Simulation summary

PBEsol on HSE06 geometries gives a Sc atom occupying a Mg lattice site adjacent to a Ga atom occupying a Mg lattice site in MgO in #225 (charge +1, spin 1/2, about C2v symmetry, nucleus: Mg with 6 O at 2.07 to 2.11 Å, 4.24 Å from the atom with the most spin, mean of 2 alike) (remark: this charge is never the stable one) a quadrupole coupling eQVzz/h of ²⁵Mg of -1.34 MHz and a net spin on the atom (in its Voronoi cell) of 0.010 electrons.